DFT results

* (0001)-oriented α-Al₂O₃ with a hydroxylated surface (15.3 bridging OH sites/nm²), ordered monolayer of the silanetriol C6H8O3Si (O-H* + R-Si(OH)3 → O-Si(OH)2R* + H2O, R = phenyl), 2-molecule cell, 3.41 molecules/nm²: rev-vdW-DF2 (remark: this kind of calculation missed its lab check; such tilts were far too large; the silanes aren't cross-linked) mean polar angle of the tail axes w.r.t. the surface normal 39 °
* pristine Cu(100), ordered monolayer of the sulfonic acid C18H38O3S (R-SO3H → RSO3* + ½ H2, R = octadecyl), 2-molecule cell, 5.26 molecules/nm²: rev-vdW-DF2 (remark: this kind of calculation missed its lab check; such tilts were far too large) mean polar angle of the tail axes w.r.t. the surface normal 27.5 °
* bare (101) surface of anatase TiO₂, ordered monolayer of the phosphonic acid C11H25O4P (R-PO(OH)2 → RPO3H* + H*, R = 11-hydroxyundecyl, H* on a surface anion), 2-molecule cell, 3.45 molecules/nm²: rev-vdW-DF2 (remark: this kind of calculation missed its lab check; such tilts were far too large) mean polar angle of the tail axes w.r.t. the surface normal 52.5 °
* bare TiN(100), ordered monolayer of the alkyne C14H26 (R-C≡CH → RCC* + ½ H2, R = dodecyl), 4.48 molecules per nm², 2 per cell: rev-vdW-DF2 (remark: this kind of calculation missed its lab check; such tilts were far too large) mean polar angle of the tail axes w.r.t. the surface normal 37 °